Crystal, Space group, Method, net spin moment [μ_B/atom]
PdCoCaGe2, I-4m2, DFT (PBEsol), 0.1
Ba2Cu2NiO2Se2, I4/mmm, DFT (PBEsol), 0.1